1. FePt$_{2}$Sb [I4/mmm], on the lattice of FeRh2Sb: DFT-HSE06 density of states within about 0.2 eV of the Fermi level 0.412 states/eV per atom, spin polarisation near the Fermi level -17.10 %, largest spin moment on one atom 3.417 μB
2. ZrCuZn$_{2}$ [F-43m]: DFT (LDA) density of states within about 0.2 eV of the Fermi level 0.332 states/eV per atom, mean Fermi velocity 6.733 10⁵ m/s